Computed values

crystal & space group & system & theory & remark & result \\
\hline
amorphous Ga-Zn oxide (Ga:Zn = 1:1) & - & Ga atom (bonded to 4 O; 2.89 Å from the defect) at an O vacancy (charge +2; the missing O was bonded to 2 Ga and 1 Zn; nearest metals Zn at 2.5 Å, Ga at 2.9 Å, Ga at 2.9 Å, Zn at 2.9 Å and Ga at 3.1 Å) & LAK on r²SCAN geometries & such values missed their lab check; a learned potential made the glass; includes a lasting rearrangement of the glass; the sign means little, as η is near 1 & C_Q (e²qQ/h) of ⁷¹Ga -22.3 MHz \\
bixbyite Y$_2$O$_3$ & - & nearest-neighbor Al$_\text{Y}$–Al$_\text{Y}$ pair, charge -1, spin 1/2, on the Y site with 6 O at a mean 2.28 Å and the Y site with 6 O at a mean 2.28 Å, about C1 symmetry, nucleus: O with 4 Y at 2.23 to 2.35 Å, 4.47 Å from the atom with the most spin & DFT-HSE06 & - & net p-electron spin within the atom's projector augmented-wave sphere 0.014 electrons \\
calcium and tantalum co-doped tetragonal-phase HfO$_2$ (P42/nmc), at 6.25% and 12.5% of cation sites, respectively & - & unstressed, disorder represented by a single Hf$_{26}$Ta$_4$Ca$_2$O$_{64}$ quasirandom cell & DFT-PBEsol & the same calculation in r2SCAN+rVV10 missed its lab check; the tetragonal cell is distorted, and is tetragonal only on average & average clamped static dielectric constant 34.2; lowest principal clamped static permittivity ε^S 18.7; middle eigenvalue of the static dielectric tensor at fixed strain 36.7; maximum principal static dielectric constant, strain-clamped 47.3 \\
Ge(100)-p(2×2) (clean, buckled dimers) & - & gain peak (mostly the C-H stretch of CH3 bonded to N; the lower in wavenumber of 2 such) in the infrared difference spectrum (after less before, reacting groups only, field normal to the surface, 20 cm-1 line width) of the step Hf(NMe2)4 → Hf(NMe2)3* + NMe2*, computational cell 1.3 nm² in area & r²SCAN+rVV10 & not checked against measurements; the product may have lower forms & ΔI$_{IR}$ gained per cell (equal-height single line) 18 km/mol \\
OH on nickel-terminated δ-Ni$_2$Si(100) (axes b < a < c) with a pre-existing silicon coverage of 13.4 atoms per nm² & - & slab area 1.05 × 10⁻¹⁴ cm² per cell & RPBE//rev-vdW-DF2 & the same calculation in rev-vdW-DF2 missed its lab check on clean surfaces; the surface itself rearranges & formation energy with H$_2$O(g) and H$_2$(g) as reference states -1.24 eV; E$_{ads}$ − E$_{ads}$(clean surface), positive if weaker -0.98 eV \\
uncovered InP(110) substrate & - & recoil ejection of P from the surface, kick 25° from the outward normal at a random open azimuth to the P atom with 3 P-In bonds to the surface, 0.01 Å below the highest atom, 1.47 nm² cell at 0 K, single trajectory after a 7.278 eV recoil & r²SCAN molecular dynamics & - & kinetic energy of P along the surface normal at t = 9.49 fs 5.31 eV; kinetic energy of P along the surface normal at t = 18.42 fs 4.15 eV; kinetic energy of P along the surface normal at t = 28.58 fs 2.91 eV; kinetic energy of P along the surface normal at t = 42.19 fs 1.93 eV; kinetic energy of P along the surface normal at t = 57.36 fs 1.22 eV; kinetic energy of P along the surface normal at t = 79.19 fs 0.62 eV \\
clean InN(11$\bar{2}$0) surface & - & reaction Mg(C5H5)2(g) → MgC5H5* + C5H5* (dissociative adsorption; MgC5H5 goes to the N atom and C5H5 to the In atom) at two top atoms that face each other across a trough (bare In and bare N), slab model with a 1.40 nm² lateral cell & RPBE//r²SCAN+rVV10 & not checked against measurements & adsorption energy before reaction (negative if bound) -0.24 eV; energy change on going from the separated reactants to the product 0.88 eV \\
amorphous mixed oxide of indium, gallium and zinc in the atomic proportions 1:2:1 & - & O atom (bonded to 2 In and 2 Ga; 3.37 Å from the defect) at interstitial H (charge +1; as a hydroxyl; nearest metals Zn at 2.2 Å, Zn at 2.6 Å, Ga at 2.7 Å, Ga at 2.8 Å and In at 2.9 Å) & DFT-r2SCAN & such values missed their lab check; a learned potential made the glass & ¹⁷O C_Q -2.68 MHz; EFG asymmetry parameter η 0.52 \\
splitting of Co(CO)$_3$(NO)* into Co(CO)$_2$(NO)* and CO* on the silicon-terminated (111) face of CoSi$_2$ already carrying 5.4 adsorbed iodine atoms per square nanometer & - & slab area 1.12 × 10⁻¹⁴ cm² per cell & optB88-vdW//rev-vdW-DF2 & the same calculation in rev-vdW-DF2 missed its lab check on clean surfaces' barriers; DFT didn't follow the whole path & activation energy from the adsorbed reactant 0.83 eV; E$_{TS}$ relative to the gas-phase reactant 0.38 eV \\
TaN & P$\bar{6}$2m & Cr$_\text{Ta}$, lowest-energy inequivalent site, rich limits bounded by the elemental phases or spontaneous vacancy formation, competing compounds not considered & PBEsol on r²SCAN geometries & not checked against measurements; may not be converged with the cell's size & dissolution energy of Cr from bulk Cr (Ta-rich) 1.84 eV; dissolution energy of Cr from bulk Cr (N-rich) -0.85 eV \\
reactant complex of the gas-phase ligand exchange AlHCl2 + AlH3 → AlH2Cl + AlH2Cl & - & 2S+1 = 1 & ωB97M-V//ωB97X-D3(BJ) & not checked against measurements & enthalpy change from the free reactants at 298 K -118.7 kJ mol⁻¹ \\
an O vacancy with added 2 H near the interface of Si4O5N2 on Si(001) & - & 1.5 Å into the amorphous Si4O5N2 from interface 1 & TASK & one site in one model; one charge is only metastable; its depth differs with its charge; the same calculation in HSE06 missed its lab check & trap energy E$_T$ − E$_V$ for the +1/0 transition, referenced to the Si valence band -1.86 eV \\